optB88-vdW gives SnSrBr4 [P4/nmm, #129] a hole mass (harmonic mean over directions) of 0.991 m_e.
r²SCAN+D3(BJ)-ATM predicts that Cd2Zn4S3Te3 [Cm] (+1% biaxial strain in the (001) plane) (remark: doubtful) has a hole mass (harmonic mean over directions) of 0.294 m_e.
PBE+D3(BJ) predicts that Bi2Te2Se [R3m] (-0.8% uniaxial strain along [1-100]) has a hole mass (harmonic mean over directions) of 0.099 m_e, an energy relative to the unstrained cell of 0.332 meV/atom and a uniaxial stress, positive in tension of -0.411 GPa.
r²SCAN+D3(BJ) gives CrI2 [P21, #4] ((010)-plane biaxial strain: +3%) (remark: doubtful) a hole mass (harmonic mean over directions) of 2.129 m_e.